DD-RSH-CAM with spin-orbit coupling run on Ag2ZnSiTeSe3 (Cm, No. 8) finished: calculated band gap = 1.44 eV